Computed values

compound & theory & remark & thermochemical onset at 0 K [eV] \\
\hline
appearance of Cl⁺ from gaseous SiCl3(NiPr2) under electron impact (co-products: SiCl2(NiPr2) + 2 e⁻) & r²SCAN-D4//ωB97X-D3(BJ) & not checked against measurements & 17.64 \\
gas-phase dissociative electron attachment e⁻ + SnF4(SMe2) → SnF3(SMe2)⁻ (as loosely held pieces) + F & r²SCAN-D4//ωB97X-D3(BJ) & not checked against measurements & 1.15 \\
dissociative electron attachment to gas-phase SiH2F yielding H⁻ and SiHF & B2GP-PLYP-D3(BJ)//ωB97X-D3(BJ) & not checked against measurements & 1.97 \\
dissociative electron attachment to gas-phase BCl2(NSi2H6) yielding Cl⁻ and BCl(NSi2H6) & CCSD(T)//ωB97X-D3(BJ) & not checked against measurements & 1.58 \\